interstitial H in a non-crystalline In-Ga-Zn mixed oxide (In:Ga:Zn = 2:1:2 by moles of metal), sample #4, 161 atoms by hybrid DFT (HSE06) (remark: a learned potential made the glass; the activation energy is too high, to judge by measurements; corrected for the glass's own relaxation) -> minimax barrier for long-range diffusion starting at the lowest-energy site, charge state +1 1.31 eV
CH3CHC(CH)CHCHCH on Si-terminated CoSi2(111) by rev-vdW-DF2 -> nearest-neighbour C_ads–Si_surf distance 1.84 angstrom, nearest-neighbour C_ads–Co_surf distance 2.07 angstrom, max. C-C bond length (adsorbate) 1.52 angstrom
clean Si(001)-(2×1) with one P atom in the nearest equivalent top-layer site not bonded to the reaction site, reaction PH3(g) → PH2* + H* (dissociative adsorption) at the two atoms of one dimer (bare Si and bare Si), A = 2.36 nm² per surface cell by rev-vdW-DF2//r2SCAN+rVV10 (remark: not checked against measurements) -> energy of reaction, from isolated reactants to product -2.19 eV
reaction Ni(iPr-dad)2(g) + 3 Al(N(CH3)2)3(g) → NiAl3(s) + 3 HN(CH3)2(g) + 6 CH3CCH(g) + 10 HCN(g) + 31/2 H2(g), iPr-dad: 1,4-diisopropyl-1,4-diazabutadiene by optB88-vdW//rev-vdW-DF2 (remark: this method missed its lab check, putting depositions too far uphill) -> electronic contribution to the reaction energy 34.20 eV, free energy of reaction, ΔG_r, at 200 °C and a partial pressure of 1 bar for each gas 7.88 eV, free energy of reaction, ΔG_r, at 300 °C and a partial pressure of 1 bar for each gas 3.35 eV, free energy of reaction, ΔG_r, at 400 °C and a partial pressure of 1 bar for each gas -1.19 eV
gaseous bis(1-dimethylamino-2-methyl-2-propoxo)germanium (Ge(dmamp)2), N atom (bonded to 3 C), isolated molecular species by RPBE ΔSCF on r2SCAN+rVV10 geometries -> E_B(N 1s) (E_vac = 0, calibrated to one experimental line) 404.55 eV, N 1s chemical shift referenced to the nitrogen atom bonded to 3 H in the free NH3 molecule -0.97 eV
alpha-quartz SiO2 (P3221), interstitial O, net spin 1 μB at charge -1 and 0 μB at charge -2, in a metastable form at charge -1 by DFT (r2SCAN) -> mass-weighted displacement ΔQ between charge states -1 and -2 4.80 amu^½ Å, largest atom displacement on changing charge state, -1/-2 0.43 angstrom
amorphous Ta2O5 surface with an OH density of 4.7 nm⁻², reaction O-H* + HfCpCl3 → O-HfCl3* + CpH (HfCpCl3 = trichloro(cyclopentadienyl)hafnium), A = 1.27 nm² per cell by HSE06-D3(BJ)//r2SCAN+rVV10 (remark: r2SCAN+rVV10 missed its lab check on barriers; one patch of a glass that a learned potential made; other bonds change too; the slab has a lower form) -> ΔE‡ relative to the separated reactants -0.79 eV
AlN (P63mc), ordered alloy with Ge on 1 of 8 Al sites, WZ structure, P3m1 Al7GeN8 cell, charge state q = 0, (10-10)[-12-10] shear loading, other σ_ij = 0 by DFT (r2SCAN) (remark: run without spin, though a magnetic state lies lower at the highest stress) -> length of the most stretched Al–N bond at 0% shear strain 1.879 angstrom, length of the most stretched Al–N bond at 1.4% shear strain 1.899 angstrom, length of the most stretched Al–N bond at 2.4% shear strain 1.907 angstrom, length of the most stretched Al–N bond at 3.5% shear strain 1.914 angstrom, length of the most stretched Al–N bond at 7% shear strain 1.932 angstrom, length of the most stretched Al–N bond at 10.5% shear strain 1.945 angstrom